DFT results

* BaZnAsH [P4/nmm]: PBEsol elastic constant C33 52.43 GPa, elastic constant C44 30.83 GPa, Poisson's ratio (Hill average) 0.255, longitudinal speed of sound in a polycrystal 3.834 km/s, transverse speed of sound in a polycrystal 2.198 km/s, elastic Debye temperature 266.3 K
* hexagonal AuY3Mg3Si2 [P-62m, hexagonal]: PBEsol elastic constant C33 121.3 GPa, elastic constant C44 74.92 GPa, Poisson's ratio (Hill average) 0.221, longitudinal speed of sound in a polycrystal 5.403 km/s, transverse speed of sound in a polycrystal 3.233 km/s, elastic Debye temperature 385.4 K